DFT results

formula  symmetry  case  functional  remark  result
porous organosilicate glass (SiCOH) with two methyl groups to three Si (modelled as Si27C18O45H54)  -  reaction Si-O + CH3OH → Si-OCH3 + H-O of one molecule with one Si-O bond, at one 1.63 Å bond picked for a low product, with the attacked Si bonded to 3 O and 1 C, and the leaving O to 2 Si at an angle of 138° to the bond  rev-vdW-DF2 on r2SCAN+rVV10 geometries  the same calculation in r2SCAN+rVV10 missed its lab check on reaction energies; the glass is a bond-switching model  ΔEr with respect to the isolated gas molecule and the empty glass host (exothermic if < 0) -0.45 eV
antipolar orthorhombic (Pbca) ZrO2 with Ge on 6.25% of the cation sites and Ti on 6.25% of the cation sites  -  stress-free, one quasi-random Zr28Ge2Ti2O64 cell  HSE06 on r2SCAN+rVV10 geometries  not checked against measurements; the polar phase is strongly distorted  energy relative to the polar orthorhombic Pca2_1 phase 47.7 meV per formula unit
reaction CH3* → CH2* + H* on Si-terminated NiSi2(111) precovered with 5.2 CH3 per nm²  -  surface cell area 1.15 nm²  harmonic transition-state theory on r2SCAN+rVV10//rev-vdW-DF2  the same calculation in rev-vdW-DF2 missed its lab check on clean surfaces' barriers  decadic logarithm of the forward rate coefficient in s⁻¹ at 200 °C -3.6; decadic logarithm of the forward rate coefficient in s⁻¹ at 300 °C -0.8; decadic logarithm of the forward rate coefficient in s⁻¹ at 400 °C 1.2; log10 of the backward rate constant in site⁻¹ s⁻¹ at 300 °C and unit coverages 5.8
Ge  Fd-3m, no. 227  ordered alloy with sulfur at a site fraction x = 1/16 on the germanium sublattice, neutral Ge15S supercell, space group R3m, uniaxial tension along [111], all other stress components relaxed  HSE06 on r2SCAN geometries  on a coarse k-mesh that may miss the band edges  Eg at the highest stress reached in r2SCAN (highest filled to lowest empty state, 0 if the impurity supplies carriers) 0.00 eV
a-LaAlO3  -  reaction Al-O + CH3OH → Al-OCH3 + H-O of one molecule with one Al-O bond, at one 1.78 Å bond picked for a low transition state and for a low product, with the attacked Al bonded to 4 O, and the leaving O to 3 Al and 1 La at angles of 91°, 92° and 175° to the bond  transition-state theory on r2SCAN+rVV10  not checked against measurements; a learned potential made the glass; other bonds change too; may be several orders of magnitude too high; the search is unsure in glasses with a metal; the attacked bond doesn't fully break; no tunnelling or back reaction  lg k at 25 °C (rate constant k in s⁻¹, reactant molecule already beside the bond) 7.4; log10(r/s⁻¹) for the per-bond rate r at 25 °C and an equilibrium gas pressure of 1 bar -5.5
wurtzite GaN with Li on 8.33% of the cation sites and Ti on 16.7% of the cation sites  -  stress-free, one quasi-random Ga36Ti8Li4N48 cell, single domain  DFT (LDA)  the same calculation in r2SCAN+rVV10 missed its lab check  d33 5.5 pm/V; d31 -2.3 pm/V; d15 -2.9 pm/V; effective piezoelectric coefficient d33,f of a clamped film along c 3.85 pm/V
HfO4Zr  Pc, no. 7  Hf-site Sb, total magnetic moment 1 μB for q = -2 and 0 μB for q = -3, metastable configuration at q = -3  DD-r2SCAN  one charge is never the lowest (negative U); the same atoms are lower as another defect; such values missed their lab check  Franck-Condon photoionization energy for electron release from charge -3 2.19 eV
dissociation of adsorbed Ti(CH3)2 into adsorbed Ti(CH3) and CH3 on Si-terminated C49 TiSi2(021) (lattice parameters a < c < b)  -  -  harmonic transition-state theory on optB88-vdW//rev-vdW-DF2  the same calculation in rev-vdW-DF2 missed its lab check on barriers  log10 of the backward rate constant in site⁻¹ s⁻¹ at 300 °C and unit coverages 7.2
amorphous oxide of In and Zn in the atomic ratio 1:2  -  O atom (bonded to 2 In and 2 Zn; to 3 In and 2 Zn without the defect; 3.39 Å from the defect) at an O vacancy with two H 4.1 and 4.2 Å away (charge 0; as two H on metals; the missing O was bonded to 4 In; the metals nearest to the vacant site are In at 2.3 Å, In at 2.6 Å, In at 2.6 Å, In at 2.8 Å and Zn at 3.0 Å)  DFT (r2SCAN)  such values missed their lab check; a learned potential made the glass  C_Q (e²qQ/h) of ¹⁷O 1.38 MHz; EFG asymmetry parameter η 0.89
the reaction SiF2N(CH3)2* → SiFN(CH3)2* + F* on Mo/Si-terminated tetragonal MoSi2(110)  -  -  harmonic transition-state theory on rev-vdW-DF2  this method missed its lab check on barriers  decadic logarithm of the forward rate coefficient in s⁻¹ at 200 °C 2.1; decadic logarithm of the forward rate coefficient in s⁻¹ at 300 °C 4.2; decadic logarithm of the forward rate coefficient in s⁻¹ at 400 °C 5.7; log10 of the backward rate constant in site⁻¹ s⁻¹ at 300 °C and unit coverages 9.6
amorphous InGaZnO4  -  O atom (bonded to 2 In and 1 Ga; 2.98 Å from the defect) at an O vacancy with one H 2.6 Å away (charge -1; as H on metal; the missing O was bonded to 1 In, 1 Ga and 1 Zn; the metals nearest to the vacant site are In at 1.5 Å, Ga at 1.6 Å, Ga at 2.6 Å, Ga at 3.5 Å and Ga at 3.6 Å)  DFT (r2SCAN)  not checked against measurements; a learned potential made the glass; the structure isn't a minimum in HSE06; metals trap two of the electrons, and in HSE06 such forms are almost never as stable as charge +1; without the cell's charged background, about 0.2 eV higher per unit of positive charge; with the core hole its sign may differ  ΔEB(O 1s, initial state) with respect to the pristine-film O average 0.01 eV; defect-induced initial-state shift in the O 1s binding energy of the same atom 0.07 eV
gas-phase dissociative electron attachment e⁻ + InMe2(iPr-amd) → InMe(iPr-amd) + CH3⁻  -  iPr-amd: N,N'-diisopropylacetamidinato  B2GP-PLYP-D3(BJ)//ωB97X-D3(BJ)  not checked against measurements  thermochemical threshold at 0 K 2.80 eV
amorphous oxide of In and Zn in the atomic ratio 5:1  -  In atom (with a share of the trapped electrons; neighbours O at 2.06, 2.15, 2.18 and 2.27 Å; nearest metal In at 2.82 Å; 2.25 Å from the defect) at an O vacancy holding one H (charge -1; as H on metal; the missing O was bonded to 3 In; nearest metals In at 1.7 Å, In at 2.0 Å, In at 2.3 Å, In at 2.9 Å and Zn at 3.4 Å)  HSE06 on r2SCAN geometries  such values missed their lab check, which had only other elements; a learned potential made the glass; the structure isn't a minimum in HSE06; it may ionize in a larger cell; metals trap two of the electrons, and in HSE06 such forms are almost never as stable as charge +1  ¹¹⁵In C_Q -279 MHz; EFG asymmetry parameter η 0.71
reaction Ni(CH2CHCH2)Cp(g) + 3 CH3CH2OH(g) → Ni(s) + 8/3 CH3CHCH2(g) + 3 CH3CHO(g)  -  -  optB88-vdW//rev-vdW-DF2  this method missed its lab check, putting depositions too far uphill  reaction energy (electronic) 0.19 eV; reaction free energy at 200 °C with each gas at 1 bar -1.67 eV; reaction free energy at 300 °C with each gas at 1 bar -2.00 eV; reaction free energy at 400 °C with each gas at 1 bar -2.33 eV
amorphous oxide of In and Zn in the atomic ratio 1:5  -  O atom (bonded to 1 In and 3 Zn at 1.97 to 2.18 Å) (the higher in coupling of 2 such), melt-quench model no. 3, without defects  LAK on r2SCAN geometries  such values missed their lab check; a learned potential made the glass  C_Q (e²qQ/h) of ¹⁷O 1.60 MHz
iodine-doped SnO2 (space group P42/mnm) with 2.08% of the oxygen substituted (1.1×10²¹ dopant atoms/cm³)  -  periodic neutral doping, host r2SCAN lattice, single mirror plane at the site, without spin-orbit coupling  DFT (r2SCAN)  the same calculation in HSE06 missed its lab check; another form is close in energy, and other methods may prefer it  m*e,opt 0.408 m0; unscreened plasma frequency 1.97 eV
isolated slab with 6 metal-atom layers built from bulk P42/nmc HfO2 in the (101) orientation  -  indexed on a 3.6 × 3.6 × 5.2 Å cell, with 2 H2O taken up on each face, doped with 1 Ti for Hf per 45 Å² cell, dopants in the second cation layer at the face with the lower vacuum level before doping  PBEsol on r2SCAN+rVV10 geometries  not checked against measurements; the doped film is only metastable; sensitive to the arrangement of H  vacuum-level step of the doped film minus that of the undoped film (each as the originally higher-level face minus the other) 0.44 eV
amorphous multicomponent oxide with In, Ga and Zn cations in a mole ratio of 1:2:1  -  H atom (neighbours Ga at 1.56 Å (which has 3 O); nearest O at 2.73 and 2.87 Å) at an O vacancy holding one H (charge 0; as H on metal; the missing O was bonded to 1 In and 2 Ga; nearest metals Ga at 1.8 Å, Ga at 2.3 Å, Ga at 3.1 Å, In at 3.4 Å and Ga at 3.5 Å)  LAK on r2SCAN geometries  a learned potential made the glass; this form is never the stable one in HSE06  l = 0 component of the spin population in the atom's PAW augmentation sphere 0.004 electrons
aqueous-phase scission by H3PO4 of the Ga–O linkage in the [Ga(OH)3–OSi(OH)3]⁻ cluster representing a silicate of gallium  -  3 additional explicit water molecules, 1 M etchant, pathway in which the metal first binds the incoming group  r2SCAN-D4/SMD//B3LYP-D4  this method missed its lab check; the metal has fewer neighbors than in many solids, so may react far more easily than its film; the metal may hold too few waters; ωB97M-V's barriers on metals are below measured ones; forms with a further bridge, which can be much lower, were left out  ΔG‡(25 °C, largest rise from reactants or any earlier minimum) 36.3 kJ mol⁻¹; log10 of the pseudo-first-order Eyring rate constant per bond in s⁻¹ at 25 °C and 1 mol/L etchant 6.4
wurtzite GaN  P63mc  Sc on Ga's site next to a vacancy of N, charge +1  DFT (r2SCAN)  the vacancy's electrons may be shared out unevenly  ⟨q_Bader⟩ over 2 N atoms at 3.7 Å from the defect centre -1.60 e
V_O with added S near the a-HfO2/a-InGaZnO4 interface  -  5.7 Å into the a-HfO2 from interface 1  hybrid DFT (HSE06)  one site in one model  total spin magnetisation in charge state 0 0.00 Bohr magnetons; closest-neighbor bond length of the S atom, to Hf, charge state 0 2.431 Å; atomic charge of S in the intrinsic atomic orbital basis, charge state 0 -0.48 e
reaction CH3OH* → CH3* + OH* on Ru(0001) precovered with 1.3 dmpd per nm²  -  1.59 nm² cell, dmpd: 2,4-dimethylpentadienyl  harmonic transition-state theory on r2SCAN+rVV10//rev-vdW-DF2  the same calculation in rev-vdW-DF2 missed its lab check on clean surfaces' barriers; a structure isn't fully relaxed  decadic logarithm of the forward rate coefficient in s⁻¹ at 200 °C -0.4; decadic logarithm of the forward rate coefficient in s⁻¹ at 300 °C 2.3; decadic logarithm of the forward rate coefficient in s⁻¹ at 400 °C 4.2; log10 of the backward rate constant in site⁻¹ s⁻¹ at 300 °C and unit coverages -6.2; log10(sr) at 300 °C, with sr the reactive sticking coefficient without blocking by the layer -7.3
subsurface F migration toward the (111) surface of Mo  -  adsorbed fluorine at 9.7 atoms per nm² (5 per cell), only the most loosely bound atom below the surface, moving from its most favorable site between 2.15 and 4.3 Å deep to the most favorable one at most 2.15 Å deep  r2SCAN+rVV10 + harmonic transition-state theory on rescaled rev-vdW-DF2 geometries and vibrations  not checked against measurements; metastable, as a structure with another adatom moved lies lower  log₁₀(k/s⁻¹) at 200 °C 10.8; log₁₀(k/s⁻¹) at 300 °C 11.2; log₁₀(k/s⁻¹) at 400 °C 11.5
monoclinic ZrO2  P21/c  La on Zr's site next to interstitial H, charge +1, spin 1/2, about C1 symmetry, nucleus: H with 1 O at 0.98 Å, 1 Zr at 2.34 Å and 1 La at 2.86 Å, part of the defect, 3.98 Å from the atom with the most spin  hybrid DFT (HSE06)  a lower, rearranged state exists  ¹H isotropic hyperfine coupling constant -0.02 MHz; electron–nuclear dipolar coupling A_dip of ¹H (A∥ = A_iso + 2A_dip) 0.86 MHz; atomic spin population (Voronoi partitioning) 0.000 electrons
hexagonal La2O3  P-3m1  Zr on La's site next to a vacancy of O, charge +2, spin 1/2, on the O site with 4 La at a mean 2.39 Å, about C3v symmetry, nucleus: O with 6 La at 2.63 to 2.80 Å, 2.63 Å from the atom with the most spin, mean of 3 alike  hybrid DFT (HSE06)  -  principal component of A(¹⁷O) with the smallest absolute value -2.54 MHz; oxygen-17 hyperfine interaction tensor eigenvalue with the middle absolute value -2.54 MHz; ¹⁷O A-tensor eigenvalue of largest magnitude -6.96 MHz; core spin-polarisation contribution to A_iso(¹⁷O) 0.75 MHz
the aqueous cleavage of the Ge-O bond of Ge(OH)3-OGe(OH)3 (a cluster model of GeO2) by F⁻  -  4 further explicit waters, etchant at 1 mol/L, associative path  LC-ωPBE-D3(BJ)/SMD//B3LYP-D4  this method missed its lab check  ΔG‡(25 °C, largest rise from reactants or any earlier minimum) 60.5 kJ mol⁻¹; log10 of the pseudo-first-order Eyring rate constant per bond in s⁻¹ at 25 °C and 1 mol/L etchant 2.2
unmodified palladium (111)  -  ordered monolayer of the phosphonic acid C8H19O3P (R-PO(OH)2 → RPO3H* + ½ H2, R = octyl), areal density 3.81 nm⁻², 1-molecule supercell  rev-vdW-DF2  r2SCAN+rVV10's magnetism here may be an artefact; without spin, though the layer may be magnetic  number of tail bonds in the gauche conformation 0 per cell; number of adsorbate–surface bonds averaged over the molecules 2 per molecule; mean molecule–substrate oxygen–palladium bond distance 2.14 Å
Al(CH3)I* → Al(CH3)* + I* step on the (001) face of Al/Cu-terminated η2-CuAl, indexed with b < c < a  -  -  harmonic transition-state theory on r2SCAN+rVV10//rev-vdW-DF2  the same calculation in rev-vdW-DF2 missed its lab check on barriers; the saddle has no imaginary mode on a rigid slab  decadic logarithm of the forward rate coefficient in s⁻¹ at 200 °C 9.9; decadic logarithm of the forward rate coefficient in s⁻¹ at 300 °C 10.3; decadic logarithm of the forward rate coefficient in s⁻¹ at 400 °C 10.7; log10 of the backward rate constant in site⁻¹ s⁻¹ at 300 °C and unit coverages 10.7
amorphous GaF3  -  ligand transfer F* + SiHCl(CH3)2 → Cl* + SiHF(CH3)2, which hands Cl to a top Ga atom (originally bonded to 5 F), 1.39 nm² surface cell  RPBE//r2SCAN+rVV10  not checked against measurements; one site of one small amorphous model  adsorption energy before reaction (negative if bound) 0.08 eV; reaction energy ΔE = E(separated products) − E(separated reactants) -0.66 eV; reaction energy from the separated reactants to the adsorbed products, before desorption -0.23 eV; product desorption energy -0.43 eV
H3PO4-assisted hydrolysis of the Ge–Ge bond in the germanium cluster model Ge(OH)3-GeH3 in aqueous solution  -  plus 3 explicit H2O, etchant conc. 1 M, proceeding associatively on a path other than the lowest found  ωB97M-V/C-PCM//B3LYP-D4  this method missed its lab check; ωB97M-V's barriers for Ge and SiGe are far above those from measured etch rates  ΔG‡(25 °C, largest rise from reactants or any earlier minimum) 170.0 kJ mol⁻¹
single F atom on suspended graphene containing a double vacancy  -  at its landing spot on the sheet  HSE06-D3(BJ) on r2SCAN+rVV10 geometries  the spin state depends on the k-mesh  magnetic moment from the integrated net spin density 1 Bohr magnetons
cubic RuTi  Pm-3m, no. 221  vacancy-mediated Au diffusion, Ru-site species + V_Ru pair, chemical-potential range cut off by elemental precipitation or spontaneous vacancies, stability against other compounds not imposed  DFT (r2SCAN)  this method missed its lab check; an upper bound; diffusion in real samples may be far faster  Ea for diffusion, equilibrium cv, Ru-rich 6.71 eV; Ea for diffusion, equilibrium cv, Ti-rich 5.01 eV